We ran TASK on missing O atom with S added, near the boundary of amorphous Al2O3 on amorphous InGaZn4O7 (0.2 angstroms inside the Al2O3 (amorphous) from interface 1) (remark: one site in one model; the glass itself may hold the carrier; includes a wider rearrangement of the stack; the same calculation in HSE06 missed its lab check) and found that its E_t − E_v (+4/+2), a-InGaZn4O7 is 0.14 eV.